Calculated properties

Compound, Space group, Case, Theory, Remark, Isotropic ⁹⁵Mo hyperfine coupling a [MHz], Axial ⁹⁵Mo hyperfine coupling b (A∥ = a + 2b) [MHz]
β-gallium(III) oxide, C2/m, "gallium-site molybdenum (Mo_Ga), charge +1, spin 1, on the Ga site with 6 O at a mean 2.00 Å, about C1 symmetry, nucleus: Mo with 6 O at 1.94 to 2.11 Å, part of the defect and with the most spin", PBEsol on HSE06 geometries, "transition-metal guests' couplings missed their lab check; the orbital term is left out, and may be large", 55.2, -15.5